Computed values

Formula & Case & Method & Remark & Result \\
\hline
amorphous InGaZnO4 of low density (5.53 g/cm³) & O atom (bonded to 1 Ga and 3 Zn; to 1 Ga and 2 Zn without the defect; 2.78 Å from the defect) at an O vacancy (charge +2; the missing O was bonded to 1 In and 3 Zn; nearest metals Zn at 2.1 Å, In at 2.2 Å, Zn at 2.7 Å, Zn at 2.8 Å and Ga at 3.3 Å) & HSE06 on r²SCAN geometries & such values missed their lab check; a learned potential made the glass & quadrupole coupling C_Q of ¹⁷O 2.65 MHz \\
amorphous indium-gallium oxide (1:1 In:Ga) & O atom (bonded to 1 In and 2 Ga; 3.74 Å from the defect) (the higher in coupling of 2 such) at interstitial H (charge +1; as a hydroxyl; nearest metals Ga at 2.3 Å, Ga at 2.3 Å, Ga at 2.5 Å, Ga at 2.9 Å and In at 3.2 Å) & HSE06 on r²SCAN geometries & such values missed their lab check; a learned potential made the glass & quadrupole coupling C_Q of ¹⁷O 5.48 MHz \\
amorphous InGaZnO_x (In/Ga/Zn molar ratio 4/1/1) & O atom (bonded to 1 In and 2 Zn; 3.40 Å from the defect) at an O vacancy (charge 0; the missing O was bonded to 2 In, 1 Ga and 1 Zn; nearest metals Ga at 1.3 Å, In at 2.0 Å, In at 2.4 Å, Zn at 2.5 Å and In at 3.5 Å) & HSE06 on r²SCAN geometries & such values missed their lab check; a learned potential made the glass & quadrupole coupling C_Q of ¹⁷O -0.94 MHz \\
amorphous indium-gallium oxide (3:1 In:Ga) & O atom (bonded to 2 In and 2 Ga at 1.89 to 2.45 Å), quenched structure 1, no defects & r2SCAN meta-GGA & such values missed their lab check; a learned potential made the glass & quadrupole coupling C_Q of ¹⁷O 3.11 MHz; field-gradient asymmetry η 0.78 \\
amorphous InGaZnO_x (In/Ga/Zn molar ratio 5/1/3) & O atom (bonded to 2 In and 1 Ga at 1.82 to 2.13 Å), quenched structure 4, no defects & r2SCAN meta-GGA & such values missed their lab check; a learned potential made the glass & quadrupole coupling C_Q of ¹⁷O 5.49 MHz; field-gradient asymmetry η 0.48 \\
amorphous Ga2O3 & O atom (bonded to 3 Ga; 3.15 Å from the defect) at an O vacancy (charge 0; the missing O was bonded to 3 Ga; nearest metals Ga at 1.6 Å, Ga at 1.6 Å, Ga at 3.0 Å, Ga at 3.1 Å and Ga at 3.8 Å) & LAK on r²SCAN geometries & such values missed their lab check; a learned potential made the glass & quadrupole coupling C_Q of ¹⁷O 5.60 MHz \\
amorphous In-Zn oxide (In:Zn = 1:5) & O atom (bonded to 1 In and 3 Zn at 1.96 to 2.09 Å), defect-free, quenched sample 1 & HSE06 on r²SCAN geometries & such values missed their lab check; a learned potential made the glass & quadrupole coupling C_Q of ¹⁷O -2.14 MHz \\
amorphous InGaZnO_x (In/Ga/Zn molar ratio 1/3/2) & O atom (bonded to 2 In and 2 Ga; 3.36 Å from the defect) at an O vacancy holding one H (charge -1; as H on metal; the missing O was bonded to 2 In, 1 Ga and 1 Zn; nearest metals In at 2.0 Å, In at 2.2 Å, Ga at 2.2 Å, Zn at 2.3 Å and Ga at 3.5 Å) & LAK on r²SCAN geometries & such values missed their lab check; a learned potential made the glass; metals trap two of the electrons, and in HSE06 such forms are almost never as stable as charge +1 & quadrupole coupling C_Q of ¹⁷O 2.65 MHz \\